Simulation summary

At the r2SCAN level, an O atom (bonded to 2 Ga and 1 Zn; 3.67 Å from the defect) at an O vacancy (charge +2; the missing O was bonded to 2 In and 1 Zn; nearest metals In at 2.2 Å, Ga at 2.4 Å, Zn at 2.7 Å, Ga at 3.0 Å and In at 3.0 Å) in amorphous form of InGaZnO<sub>4</sub> (remark: not checked against measurements; a learned potential made the glass; without the cell's charged background, about 0.2 eV higher per unit of positive charge; with the core hole its sign may differ) shows an initial-state O 1s core-level binding energy shift relative to the O average in the defect-free film of 0.20 eV and an initial-state O 1s core-level binding energy shift relative to the same atom in the defect-free structure of -0.27 eV.